At the EAM (force field) level, Ta (Fm-3m) shows an E − E(P42/mnm) of 61.21 meV atom⁻¹.
At the LDA level, ZnO (P6₃/mmc) (remark: doubtful: it includes the strain energy of another functional's geometry) shows an E − E(P42/mnm) of 261.9 meV atom⁻¹.
At the r2SCAN level, NiBr₂ (P3̄m1) (starting from the C2/m structure) (remark: doubtful: it includes the strain energy of another functional's geometry) shows an E − E(P42/mnm) of -318.9 meV atom⁻¹.